Tm₆RuTe₂ (No. 189) / r2SCAN / bulk modulus 66 GPa